{"formula": "OH adsorbed on Rh(111)", "xc": "r2SCAN+rVV10//rev-vdW-DF2", "remark": "the same calculation in rev-vdW-DF2 missed its lab check; the slab's lower magnetic state isn't used", "reaction energy of formation from gaseous H2O and gaseous H2 [eV]": -0.18}
{"formula": "cyclo[C(CHCH3)CCHCHCH] adsorbed on Ru(10-15)", "xc": "RPBE//rev-vdW-DF2", "remark": "the same calculation in rev-vdW-DF2 missed its lab check", "reaction energy of formation from gaseous CH4 and gaseous H2 [eV]": 7.94}
{"formula": "O-vacancy defect in amorphous InGaZnO4", "case": "mean over 8 sites with 1 In + 1 Ga + 1 Zn around the O site, Fermi level at the conduction band minimum, against ½O2", "xc": "HSE06 hybrid DFT", "remark": "a learned potential made the glass; not checked against measurements", "E_f (q = +2) [eV]": 3.19}
{"formula": "hydrogen adatom on silicon-precovered molybdenum (110) (14.3 × 10¹⁴ Si atoms/cm²)", "case": "supercell area of 1.75 nm²", "xc": "optB88-vdW//rev-vdW-DF2", "remark": "the same calculation in rev-vdW-DF2 missed its lab check on clean surfaces; the surface itself rearranges", "formation energy with H2(g) as the reference state [eV]": -0.45}